First-principles data

Ge5Si (I-4m2, tetragonal) (biaxial ε_∥ = +1.6%, (001) plane) was studied in B3PW91 (remark: doubtful: the k-mesh, or the interpolation on it, may be too coarse), where its calculated band gap equals 1.1 eV. In2Al2PAs3 (Cm, monoclinic) was studied in SCAN+rVV10, where its calculated band gap equals 1.3 eV. AgAlSeS (Cc, monoclinic) was studied in LAK, where its calculated band gap equals 2.4 eV. Sr3AsBr3 (Pm-3m, cubic) was studied in PBEsol, where its calculated band gap equals 1.4 eV. Within PBE0, Cd5S2SeTe2 (R3m, rhombohedral) is found to have a calculated band gap of 1.5 eV. La3P2Se (C2/m, monoclinic) was studied in HSEsol+SOC, where its calculated band gap equals 0.0 eV. Within LAK, Heusler MnFe2Ga (remark: not the ground state) is found to have a calculated band gap of 0.0 eV. Within HSE03, Pb3SnS4 (C2/m, monoclinic) (biaxial ε_∥ = +0.75%, (001) plane) is found to have a calculated band gap of 0.4 eV. Y3Sc2InN6 (C2/m, monoclinic) (uniaxially strained by +3.6% along [010], zero transverse strain) was studied in TPSSh, where its calculated band gap equals 1.4 eV. Within DD-RSH-CAM, Pb2Cd2SSe3 (Pm, monoclinic) (sheared by +3.6% between the [001] and [010] axes) is found to have a calculated band gap of 0.9 eV. Co2RhNi3Zn6 (Immm, orthorhombic) was studied in r²SCAN, where its calculated band gap equals 0.0 eV. Within SCAN, HfZrVN3 (P3m1, trigonal) (constrained to the HfZrTiN3 lattice) is found to have a calculated band gap of 0.0 eV.